LDA run on Co1 Sn1 Ti4(101) surface [#124], 6.0 Å thick film finished: electronic DOS in a window of about ±0.2 eV centered on the Fermi energy = 1.643 states/eV per atom
PET-OMat-S (machine-learned potential) run on Ag2 Ge1 Te3(010) surface [#36], 3.8 Å thick film finished: surface energy γ = 0.17 J m-2
r2SCAN run on Hf5Te4 [I4/m], I substituting for Te, 1 in 12 finished: unit cell dimension a = 10.73 Å, unit-cell edge length c = 3.778 Å, average distance from the dopant site to its 6 nearest neighbors = 2.979 Å, ΔV/V (per-atom volumes) = -0.088 %
PBEsol run on O1 Sc6 Sn2(0001) surface [#164], 15.3 Å thick film finished: surface energy γ = 1.37 J m-2
r2SCAN run on BaSrAl2 [Cmcm], (110) surface, 13.1 Å film finished: theoretical E_g = 0.00 eV
GW (G0W0 from r2SCAN) run on Ca6HfSe6S2 [I4/mmm] finished: theoretical E_g = 3.59 eV
HSE12s run on As2 Bi1 La4 Te1 [#10] finished: cell volume per atom = 32.2 Å³/atom
r2SCAN+rVV10 run on Te8 Ti1 V1 Zr2 [#12] finished: electronic DOS in a window of about ±0.4 eV centered on the Fermi energy = 0.394 states/eV per atom, spin polarization P close to the Fermi level = 37.19 %, largest atomic spin magnetic moment = 1.777 μ_B
LDA run on BaRh2F12 [P-1] finished: net magnetic moment μ = 0.27 Bohr magnetons per atom
rev-vdW-DF2 run on Br2 F1 Y1 [#71], ultrathin sheet, thickness of 3 layers finished: theoretical E_g = 3.52 eV
HSE12s run on Fe3 Mn1 Ni2(110) surface [#99], 4.0 Å thick film finished: net magnetic moment μ = 2.67 Bohr magnetons per atom
r2SCAN run on O8 Si1 Ti3 [#6], titanium-site bismuth (site 3 of 3), 1 in every 6 substituted finished: substitution energy = 8.34 eV
r2SCAN+D3(BJ) run on Sr3SiCl2 [Immm], (100) surface, 12.2 Å film finished: electron affinity (EA) = 1.97 eV
TM run on Bi1 Ga2 Sn2 [#139] finished: electronic DOS in a window of about ±0.2 eV centered on the Fermi energy = 0.576 states/eV per atom
optB88-vdW run on Ba3Pd4Zn4 [I-42m], Au substituting for Zn, 1 in 12 finished: electronic DOS in a window of about ±0.4 eV centered on the Fermi energy = 0.553 states/eV per atom
PBEsol run on Rh2 Sn4 Zn1(101̄1) surface [#166], 3.7 Å thick film finished: theoretical E_g = 0.00 eV